Simulation summary

LuOs3B2 (P6/mmm) by GGA-PBE -> calculated band gap 0.00 eV; vs experiment: band gap 0 eV (CaCu5 type, a metal, no gap)